Computed values

Q: What does r2SCAN+rVV10 give for Al4 Ir3 Ni1 Y2 (space group P-4m2)?
A: The density of states within about 0.4 eV of the Fermi level is 0.516 states/eV per atom.

Q: What does HSE06 give for As1 Ir1 Te1 (space group P2_13)?
A: The lattice constant a is 6.165 Å, the density is 11.19 g/cm³, the mean distance to the nearest neighbour is 2.535 Å and the mean distance from Te to its 4 nearest neighbours is 2.617 Å.
Experimentally, As1 Ir1 Te1 (pyrite type, Pa-3) has a density of 11.19 g/cm³ (298 K, X-ray density).

Q: What does mBEEF give for a (11-20) slab of ordered Hf0.5Ti0.5N (space group P6_3/mmc) (6.1 Å thin film)?
A: The density of states within about 0.2 eV of the Fermi level is 0.308 states/eV per atom.

Q: What does r2SCAN give for a (110) slab of Al1 Fe5 Ti4 (space group P4/mmm) (4.1 Å thin film) (remark: doubtful)?
A: The surface energy is 2.1 J/m2.

Q: What does r2SCAN+D4+SOC give for ordered Cs0.2Rb0.8Br (space group Immm)?
A: The mean electron effective mass is 0.39 m_e.

Task: estimate the PBEsol+DMFT result for Ga2 La1 Ni1 Rh1 (space group P4/nmm).
Answer: largest lasting moment of a d shell in the paramagnet 0.048 μB, largest instantaneous moment of a d shell 1.185 μB and mass enhancement of the quasiparticles 1.106

Task: estimate the r2SCAN result for a (111) slab of Cr1 V1 (space group Fd-3m) (16.6 Å thin film).
Answer: mean distance to the nearest neighbour 2.414 Å, distance between the film's outermost nuclei 15.26 Å and shortest distance between two atoms 2.181 Å

Q: What does PBEsol give for a neutral Cr-on-Cu antisite (Cr_Cu) in Cr1 Cu1 Pt6 (space group Fm-3m) (32-site supercell)?
A: The density of states within about 0.4 eV of the Fermi level is 1.076 states/eV per atom, the spin polarisation near the Fermi level is 34.76 % and the largest spin moment on one atom is 2.374 μB.